tetragonal Si3GeSn2 (No. 119), (001) in-plane biaxial strain of +2% by HSE06 -> calculated bandgap energy 0.56 eV
Cs2H2FBr3 (Fmm2) by HSE06 -> calculated bandgap energy 5.15 eV